DFT results

crystal	symmetry	case	functional	remark	result
rock salt indium arsenide	-	Co$_\text{In}$, 1 of 27 replaced	DFT-r2SCAN	doubtful	density of states within about 0.4 eV of the Fermi level 0.453 states/eV per atom
ordered Ga$_{0.75}$Al$_{0.25}$As	P$\bar{4}$m2	S$_\text{As}$ (next to 2 Al and 2 Ga), 1 of 16 replaced	SOGGA	doubtful	substitution energy 0.07 eV
zinc selenide	-	C$_\text{Se}$, doped with 12.5% carbon	DFT-PBEsol	doubtful	net spin moment of the cell 0.342 μB; largest spin moment on one atom 0.099 μB
In$_7$As$_5$Sb$_2$	Immm	V$_\text{In}^{0}$ (site 2 of 4), calculated in a cell of 28 atoms	DFT-r2SCAN	-	mean outward shift of the defect site's first shell of neighbours 0.144 Å; largest shift of a host atom 0.257 Å
Ga$_2$Ir$_3$La$_3$	Cmcm	(110) slab, film thickness 7.8 Å	DFT-r2SCAN	-	mean distance to the nearest neighbour 2.615 Å; distance between the film's outermost nuclei 7.014 Å; shortest distance between two atoms 2.532 Å
β-dichromium nitride	P$\bar{3}$1m	In$_\text{Cr}$, 1 of 18 replaced	DFT-r2SCAN	doubtful	substitution energy 2.67 eV
GaSBr	Pmn2$_1$	free-standing 2D crystal, 3-layer	DFT (LDA)	-	ionization energy 6.26 eV
SrAu2Al2	I4/mmm	-	DFT-HSE06	-	density of states within about 0.2 eV of the Fermi level 0.417 states/eV per atom
Pd$_3$Se$_2$	Cmcm	-	DFT-PBEsol	-	density of states within about 0.2 eV of the Fermi level 0.604 states/eV per atom; shear modulus (Hill average) 34.40 GPa; Young's modulus (Hill average) 95.52 GPa; Poisson's ratio (Hill average) 0.388; longitudinal speed of sound in a polycrystal 4.454 km/s; transverse speed of sound in a polycrystal 1.903 km/s
MgNaRbO$_2$	C2/c	(001) slab, film thickness 6.9 Å	DFT-r2SCAN	-	electron affinity 1.68 eV
ordered Mg$_{0.2}$Hg$_{0.6}$Zn$_{0.2}$Te	Cm	V$_\text{Te}^{0}$ (site 4 of 5), 30-atom supercell, referenced to the pure elements	DFT-HSE06	doubtful: it includes the strain energy of another functional's geometry	formation energy 3.86 eV
SrLiBO$_3$	P2$_1$/c	-	SevenNet-0 (machine-learned potential)	-	formation energy -2.69 eV/atom
Ta$_4$N$_5$	I4/m	(100) slab, film thickness 10.2 Å	DFT-HSE06	doubtful: it includes the strain energy of another functional's geometry	surface energy 2.22 J/m2
Cu$_2$Te$_2$O$_5$Cl$_2$	P$\bar{4}$	F$_\text{Cl}$, 1 of 8 replaced	DFT-HSE06	not the ground state	substitution energy -1.48 eV
corundum-type indium sulfide	-	Br$_\text{S}$, 1 of 18 replaced	DFT-r2SCAN	-	lattice constant a 6.657 Å; lattice constant c 18.00 Å; mean distance from the doped site to its 4 nearest neighbours 2.963 Å; change in volume per atom 3.090 %
TlKSe$_3$	Cmc2$_1$	(110) slab, film thickness 12.0 Å	DFT-r2SCAN	-	electron affinity 3.85 eV
monoclinic tricobalt tetraselenide	-	-	DFT-PBEsol	-	density of states within about 0.4 eV of the Fermi level 0.775 states/eV per atom; spin polarisation near the Fermi level -4.03 %; shear modulus (Hill average) 52.17 GPa; Young's modulus (Hill average) 136.1 GPa; largest spin moment on one atom 0.203 μB; Poisson's ratio (Hill average) 0.304
Mo$_2$WSi$_6$	Fmmm	(001) slab, film thickness 6.8 Å	r²SCAN+SOC	-	surface energy 2.27 J/m2
Tl$_6$Sr$_3$As$_4$P$_2$	P$\bar{1}$	-	PET-OMAD-S (machine-learned potential)	-	bulk modulus 42 GPa
Sn$_7$LiSe$_8$	I4/mmm	distant dopant pair	DFT-HSE06	-	calculated gap between filled and empty levels 0.000 eV
AuZr$_3$Hf$_3$Sb$_2$	P$\bar{6}$2m	-	PET-OMat-S (machine-learned potential)	-	volume 22.0 Å³/atom
Ti$_2$WSiC$_4$	P3m1	Ta$_\text{W}$, 1 of 4 replaced	MACE-MPA-0 (machine-learned potential)	-	substitution energy -1.03 eV
MoW$_2$S$_4$Se$_2$	P$\bar{6}$m2	Bi$_\text{Mo}$, 1 of 4 replaced	MACE-MPA-0+D3(BJ) (machine-learned potential)	-	substitution energy 5.20 eV
L21 SnNi$_2$Nb	-	V$_\text{Nb}^{0}$, calculated in a cell of 32 atoms	DFT-r2SCAN	doubtful	density of states within about 0.4 eV of the Fermi level 0.525 states/eV per atom